{"formula": "F⁻-induced scission of the Ge-H bond of Ge(GeH3)(OH)2-H (a Ge model cluster) in water", "case": "3 added explicit waters, c(etchant) = 1 mol/L, along the associative path", "xc": "ωB97M-V/SMD//B3LYP-D4", "remark": "this method missed its lab check", "G(product complex) − G(separated reactants) at 25 °C [kJ mol⁻¹]": 8.8}
{"formula": "H interstitial in amorphous In-Zn-O (In:Zn = 1:3)", "case": "N = 153 atoms, sample 5", "xc": "HISS + transition-state theory with r2SCAN prefactors", "remark": "a learned potential made the glass; the activation energy is too high, to judge by measurements", "log₁₀ D_q (cm² s⁻¹), q = +1, at 100 °C": -19.6, "log₁₀ D_q (cm² s⁻¹), q = +1, at 200 °C": -15.8, "log₁₀ D_q (cm² s⁻¹), q = +1, at 300 °C": -13.3, "log₁₀ D_q (cm² s⁻¹), q = +1, at 400 °C": -11.6}
{"formula": "wurtzite GaN with Zn on 16.7% of the cation sites and Zr on 16.7% of the cation sites", "case": "stress-free, one quasi-random Ga32Zn8Zr8N48 cell", "xc": "r2SCAN+rVV10", "mass density [g/cm3]": 5.969, "effective polar phonon frequency (⊥ c) [cm⁻¹]": 516, "effective polar phonon frequency along c [cm⁻¹]": 423}
{"formula": "AlN(0001), with NH2 on three in four of the top Al atoms and NH3 on the rest, after adsorbing 1.0 HF per nm²", "case": "1.00 nm² cell", "xc": "r2SCAN+rVV10", "remark": "from a provisional projection; the polar slab has an unscreened field", "ICOHP(H-N), mean for added H bonded to 1 N [eV]": -9.03, "avg. H-N bond order from ICOBI, added H on 1 N": 0.81}
{"formula": "solid Ga2(NEt2)2(tBu)2Cl2", "case": "molecular solid crystallizing in P-1, primitive cell containing 1 formula unit", "xc": "r2SCAN-D4//rev-vdW-DF2", "remark": "the same calculation in rev-vdW-DF2 missed its lab check on differences between like compounds; melting and decomposition are ignored; this method overstates metal-organics' vapor pressures, on average over tenfold; a very soft mode may overstate the entropy and pressure", "log₁₀[p_vap(25 °C)/Pa]": -3.9, "log₁₀[p_vap(150 °C)/Pa]": 2.3, "log₁₀[p_vap(200 °C)/Pa]": 3.9, "log₁₀[p_vap(250 °C)/Pa]": 5.1, "temperature at which the vapour pressure of the solid reaches 1 Torr [K]": 417}
{"formula": "the aqueous cleavage of the Si-N bond of SiH2(NH2)-NHSiH3 (a cluster model of hydrogen-rich nitride or polysilazane) by HF with H3O⁺", "case": "3 further explicit waters, etchant at 1 mol/L, its parts already together, associative path", "xc": "r2SCAN-D4/SMD//B3LYP-D4", "remark": "this method missed its lab check", "ΔG of the reactant complex vs. separated reactants (25 °C) [kJ mol⁻¹]": -19.0, "ΔG(INT1, adduct) at 25 °C relative to separated reactants [kJ mol⁻¹]": -23.6, "ΔG‡ of TS2 (4 H transfers) measured from the separated reactants at 25 °C [kJ mol⁻¹]": -13.3, "ΔG(IM2) relative to isolated reactants (adduct, T = 25 °C) [kJ mol⁻¹]": -57.1, "ΔG(25 °C) for separated reactants → TS3 (H transfer accompanying Si–F formation) [kJ mol⁻¹]": -35.1, "Int3 adduct free energy vs. free reactants (25 °C) [kJ mol⁻¹]": -73.3}
{"formula": "α-cristobalite SiO2(101) surface with 4.9 single silanol groups per nm²", "case": "C atom (in C4H11O2Si; bonded to 3 H and C) of the adsorbed product of the step O-Si(nPr)(OMe)2* + H2O → O-Si(nPr)(OH)(OMe)* + MeOH (earlier: Si(nPr)(OMe)3 binds at O-H and loses OMe as MeOH), adsorbed at an areal density of 0.61/nm²", "xc": "r2SCAN on r2SCAN+rVV10 geometries", "remark": "the product may have lower forms", "ground-state QTAIM charge of C [e]": 0.04, "q_Bader(C) with the core hole (hole charge included) [e]": -1.10, "extra electrons in the adsorbate's Bader volumes with the core hole relative to the ground state (overestimate of charge transfer)": 0.05}
{"formula": "the gas-phase dissociation TiCl3(NMe2)⁻ → TiCl3 + NMe2⁻", "xc": "ωB97M-V//ωB97X-D3(BJ)", "remark": "not checked against measurements", "dissociation energy at 0 K [eV]": 4.76}
{"formula": "tetragonal (P42/nmc) ZrO2 doped with 12.5 at.% Ce (cation basis)", "case": "stress-free, Zr28Ce4O64 SQS supercell, one configuration", "xc": "hybrid DFT (HSE06)", "remark": "not checked against measurements", "shortest lattice parameter of the pseudocubic cell [angstrom]": 5.116, "intermediate axis length of the pseudocubic unit cell [angstrom]": 5.118, "longest pseudocubic lattice parameter [angstrom]": 5.234}
{"formula": "amorphous In-Ga-Zn oxide (In:Ga:Zn = 4:2:3)", "case": "O atom (bonded to 1 In, 1 Ga and 2 Zn; 2.83 Å from the defect) at an O vacancy (charge +2; the missing O was bonded to 4 In; nearest metals In at 2.3 Å, In at 2.3 Å, In at 2.6 Å, In at 2.6 Å and In at 3.3 Å)", "xc": "LAK on r2SCAN geometries", "remark": "such values missed their lab check; a learned potential made the glass", "¹⁷O quadrupolar coupling constant C_Q [MHz]": -3.21}
{"formula": "diamond (carbon)", "case": "Ge(C)-O(C), lowest-energy configuration for each charge state", "xc": "hybrid DFT (HSE06)", "E(+/0) - E_VBM [eV]": 2.05, "d(E_T − E_V)/dp, +1/0 level [meV/GPa]": -3, "d(E_C − E_T)/dp, +1/0 level [meV/GPa]": 8}
{"formula": "a-In–Ga–Zn–O with cation ratio In:Ga:Zn = 1:1:2", "case": "O atom (bonded to 3 In and 1 Zn; 3.18 Å from the defect) at interstitial H (charge +1; as a hydroxyl; nearest metals Ga at 2.4 Å, Zn at 2.6 Å, Zn at 2.8 Å, Ga at 2.8 Å and In at 3.0 Å)", "xc": "LAK on r2SCAN geometries", "remark": "such values missed their lab check; a learned potential made the glass", "¹⁷O quadrupolar coupling constant C_Q [MHz]": 2.51}